| compound | system | method | remark | κ_L reduction at 300 K [%] | defect-induced thermal resistivity at 300 K [m K/kW] |
|---|---|---|---|---|---|
| zinc-blende silicon carbide | substitutional manganese impurity at the silicon site, defect conc. 1E20/cm3, q = +1, 2 unpaired e⁻, excl. free-carrier scattering | r²SCAN + T-matrix and Boltzmann transport | this method missed its lab check on dopants that give free carriers; the defect's scattering is probably a little low; leaves out scattering by the defect's spin or reorientation; may not be converged in the phonon mesh | 45 | 1.6 |